Computed values

Calculations on a Cl dopant on a S site (site 1 of 3) in monoclinic ordered W0.25Mo0.75S0.75Se1.25 (space group #6) (1 in 6) with r2SCAN+D3(BJ) yield a substitution energy E_sub of 1.1 eV.